Calculated properties

intermetallic VPd$_{2}$Cu(110) slab in P4/mmm, slab thickness = 9.6 Å by HSE06 => work function 4.47 eV